Simulation summary

## K5CuSb2 (space group R-3m, #166)
r²SCAN results
calculated band gap: 1.3 eV

## BaNdCr2O6 (space group Fm-3m)
GGA-PBE results
volume per atom: 12 Å³/atom

## NaCu3Te2 (space group R-3m, #166)
HSE06+D3 results
calculated direct band gap: 1.33 eV
D_calc: 6.76 g cm⁻³
energy relative to competing phases: 23 meV per atom

## TiO2 (titanium dioxide) (space group Pnma, #62)
GGA-PBE results
calculated band gap: 2.9 eV
measured: TiO2 (phase not stated): band gap = 3.0 eV (bulk)